Simulation summary

Task: estimate the HSE06 with spin-orbit coupling where it matters, at 300 K result for chalcopyrite AgAlTe2.
Answer: m*_DOS,h (HSE06) 0.49 m_0

Q: What does HSE06 with spin-orbit coupling where it matters, at 300 K give for cubic CoSbS (P2_13, no. 198)?
A: The m*_DOS,h (HSE06) is 1.38 m_0.

Task: estimate the HSE06 with spin-orbit coupling where it matters, at 300 K result for chalcopyrite BeSiAs2 (I-42d, no. 122) (carriers: holes).
Answer: m*_DOS,h (HSE06) 0.60 m_0

Task: estimate the HSE06 with spin-orbit coupling where it matters, at 300 K result for pyrochlore Ca2Nb2O7.
Answer: m*_DOS,h (HSE06) 4.20 m_0

Q: What does HSE06 with spin-orbit coupling where it matters, at 300 K give for AcGaO3 (Pm-3m) (carriers: holes)?
A: The m*_DOS,h (HSE06) is 6.18 m_0.

Q: What does HSE06 with spin-orbit coupling where it matters, at 300 K give for tetragonal AgGaGeSe4 (I-4, no. 82) (carriers: holes)?
A: The m*_DOS,h (HSE06) is 1.25 m_0.

Q: What does HSE06 with spin-orbit coupling where it matters, at 300 K give for tetragonal calcium cadmium oxide CaCdO2 (P4/mmm, no. 123)?
A: The m*_DOS,h (HSE06) is 2.59 m_0.

Q: What does HSE06 with spin-orbit coupling where it matters, at 300 K give for Mg3TeO6 (R-3) (carriers: holes)?
A: The m*_DOS,h (HSE06) is 11.39 m_0.

Task: estimate the HSE06 with spin-orbit coupling where it matters, at 300 K result for Cu6GeWS8 (F-43m).
Answer: m*_DOS,h (HSE06) 3.14 m_0

Q: What does HSE06 with spin-orbit coupling where it matters, at 300 K give for KGaSb4 (Pnma)?
A: The m*_DOS,h (HSE06) is 0.45 m_0.

Q: What does HSE give for Ta2AsS10 (P21212)?
A: The m*_DOS,h (HSE06) is 7.03 m_0, the p-type Fermi surface complexity factor calculated with the HSE06 hybrid functional is 3.5, the HSE06 hole effective mass along the lightest direction is 1.42 m_0, the smallest HSE06 direct gap between the top two valence bands near the band edge is 0.00 eV, the assured HSE06 complexity factor for holes is 3.0 and the assured valence-band density of states effective mass at the HSE06 level is 5.18 m_0.

Q: What does HSE06 with spin-orbit coupling where it matters, at 300 K give for pre-perovskite PbTiO3 (I4/m) (carriers: holes)?
A: The m*_DOS,h (HSE06) is 1.11 m_0.

Q: What does HSE06 with spin-orbit coupling where it matters, at 300 K give for orthorhombic InGaSeS2 (Cmc2_1, no. 36)?
A: The m*_DOS,h (HSE06) is 2.41 m_0.

Q: What does HSE06 with spin-orbit coupling where it matters, at 300 K give for tetragonal Si2BP (I-42d, no. 122) (carriers: holes)?
A: The m*_DOS,h (HSE06) is 0.70 m_0.

Task: estimate the HSE06 with spin-orbit coupling where it matters, at 300 K result for rhombohedral potassium scandium sulfide KScS2 (R-3m, no. 166).
Answer: m*_DOS,h (HSE06) 0.92 m_0

Task: estimate the HSE06 with spin-orbit coupling where it matters, at 300 K result for tetragonal Ag2BeGeS4 (I-4, no. 82) (carriers: holes).
Answer: m*_DOS,h (HSE06) 1.81 m_0

Task: estimate the HSE06 with spin-orbit coupling where it matters, at 300 K result for InAsSe (Pnma).
Answer: m*_DOS,h (HSE06) 1.18 m_0

Q: What does HSE06 with spin-orbit coupling where it matters, at 300 K give for tetragonal In2TeS2 (I4_1md, no. 109)?
A: The m*_DOS,h (HSE06) is 1.40 m_0.

Q: What does HSE06 with spin-orbit coupling where it matters, at 300 K give for tolovkite (IrSbS)?
A: The m*_DOS,h (HSE06) is 1.51 m_0.